## SnGa2O4 (Ama2)
r2SCAN+rVV10 results
calculated largest energy gap near the Fermi level: 3.451 eV
calculated energy gap between occupied and unoccupied states: 3.451 eV